Q: What does LDA give for CoNi3GeSi3 (Pm)?
A: The minimum first-shell coordination distance d$_{min}$ of Si is 2.233 Å and the longest center-to-vertex distance in the Si coordination polyhedron is 2.714 Å.

Q: What does PBEsol give for MgZnSi2As4 (I-4)?
A: The theoretical bandgap is 1.07 eV.

Task: estimate the r2SCAN result for orthorhombic O6 Sn1 Sr2 Ti1 (Pmm2).
Answer: formation energy per atom -2.99 eV per atom

Q: What does PBE+SOC give for orthorhombic Si4 Ta1 Ti1 (F222)?
A: The N(E) within ~0.2 eV of E$_F$ is 0.249 states/eV per atom.

Task: estimate the LDA result for orthorhombic Bi1 O6 Sr2 Ta1 (Pmm2).
Answer: theoretical min. direct gap 2.172 eV

Task: estimate the PBEsol result for cubic Co3 Fe4 Pd1 (Im$\bar{3}$m) (with the lattice vectors of Fe$_4$Co$_3$Ni).
Answer: bulk modulus B 274 GPa

Q: What does PBE give for a sheet of Ge2 Pt1 S3 Se3 (biaxial in-plane strain ε = +1%)?
A: The ΔE vs. the undeformed cell is 2.081 meV/atom and the avg. in-plane σ$_{2D}$ (tension > 0) is 0.995 N/m.

Task: estimate the PBE result for orthorhombic ordered Ta$_{0.5}$Nb$_{0.5}$As$_{0.5}$P$_{0.5}$ (Imm2) (biaxial ε$_∥$ = +0.5%, (100) plane).
Answer: unit cell dimension a 3.361 Å, lattice parameter b 3.450 Å, c 11.64 Å, density 9.344 g cm⁻³, average nearest-neighbor distance 2.565 Å and minimum first-shell coordination distance d$_{min}$ of Ta 2.574 Å